{"compound": "beta-gold monoselenide", "method": "r2SCAN+rVV10", "DOS at the Fermi level (SOC included) [per eV per atom]": 0.05}